Computed values

ωB97M-V/SMD//B3LYP-D4 gives the second transition state in the aqueous cleavage of the Si-N bond of Si(SiH3)(NH2)2-NHSiH3 (a cluster model of silicon-rich nitride) by water (helped by H3PO4) (3 further explicit waters, etchant at 1 mol/L, associative path; at this point: 2 H transfers) a Wiberg bond order (WBO) of the silicon–nitrogen bond to the leaving group of 0.83, an intrinsic atomic orbital (IAO) charge on the Si center of 1.35 e and an IAO partial charge of the leaving nitrogen atom of -1.16 e.